Calculated properties

ordered Ga₀.₅Al₀.₅ in Cmcm, no. 63 by r2SCAN → formation enthalpy 0.06 eV atom⁻¹
Sn₇HfBa₈O₂₄ in Pm3̄m, no. 221 by r2SCAN → formation enthalpy -2.62 eV atom⁻¹
petedunnite (ZnCaSi₂O₆) by r2SCAN+rVV10 → formation enthalpy -2.93 eV atom⁻¹
baddeleyite-type NbON in P21/c by r2SCAN+rVV10 → formation enthalpy -2.05 eV atom⁻¹
GaRu₄Ta₃ in Im3̄m, no. 229 by r2SCAN → formation enthalpy -0.43 eV atom⁻¹
CsGeBrCl₂ in Cm, no. 8 by r2SCAN+rVV10 → formation enthalpy -1.48 eV atom⁻¹
ReW₄P₅ in P6̄m2, no. 187 by r2SCAN → formation enthalpy -0.36 eV atom⁻¹
ScCd₂AsO₆ in R3̄, no. 148 by HSE06 → formation enthalpy -1.82 eV atom⁻¹
In₃AsTeSe₂ in Pmm2, no. 25 by PBE → formation enthalpy -0.38 eV atom⁻¹
CoReP₂ in P6₃/mmc, no. 194 by r2SCAN → formation enthalpy -0.37 eV atom⁻¹
In₃CuP₂S₂ in P4̄m2, no. 115 by r2SCAN → formation enthalpy -0.50 eV atom⁻¹
Te2SeO7 in Pmn21 by r2SCAN+rVV10 → formation enthalpy -0.94 eV atom⁻¹
BaI4 in C2/m by r2SCAN+rVV10 → formation enthalpy -1.21 eV atom⁻¹
MgLiSb in P6₃mc, no. 186 by r2SCAN+rVV10 → formation enthalpy -0.61 eV atom⁻¹
Bi2Pd2Te5 in P-3m1 by r2SCAN → formation enthalpy -0.20 eV atom⁻¹
RaGeTeO₆ in P312, no. 149 by r2SCAN → formation enthalpy -1.93 eV atom⁻¹
CaSbS2I in C2/m by r2SCAN+rVV10 → formation enthalpy -1.20 eV atom⁻¹
Na2PtSe2 in Cmc21 by r2SCAN+rVV10 → formation enthalpy -0.94 eV atom⁻¹
AuNa₄K in P4/mmm, no. 123 by r2SCAN → formation enthalpy -0.07 eV atom⁻¹
La₂CF in I4₁/amd, no. 141 by r2SCAN → formation enthalpy -1.59 eV atom⁻¹
Be₅Pd₂Y in P6̄m2, no. 187 by PBEsol → formation enthalpy -0.35 eV atom⁻¹
H₅O₂F in P2₁2₁2, no. 18 by r2SCAN+rVV10 → formation enthalpy -1.21 eV atom⁻¹
OsRuSi₂ in Fm3̄m, no. 225 by r2SCAN → formation enthalpy -0.50 eV atom⁻¹
Heusler SnCuRh₂ by r2SCAN → formation enthalpy -0.36 eV atom⁻¹
NiSi2P3 in Cc by r2SCAN → formation enthalpy -0.30 eV atom⁻¹
Ga₂LiSbO₆ in R3, no. 146 by r2SCAN → formation enthalpy -1.94 eV atom⁻¹
FeNbB in P6̄2m, no. 189 by PBEsol → formation enthalpy -0.62 eV atom⁻¹
Be₄Ba₁₅O₁₂Te₇ in P3̄m1, no. 164 by r2SCAN → formation enthalpy -2.51 eV atom⁻¹
Ti₅O₁₁H₂ in C2, no. 5 by r2SCAN → formation enthalpy -2.92 eV atom⁻¹
GaTi₂C MAX phase in P6₃/mmc, no. 194 by r2SCAN → formation enthalpy -0.85 eV atom⁻¹
BiIn₂ in P6₃/mmc, no. 194 by r2SCAN+rVV10 → formation enthalpy 0.02 eV atom⁻¹
Al₂Mg₃B₂ in P6̄m2, no. 187 by r2SCAN → formation enthalpy -0.03 eV atom⁻¹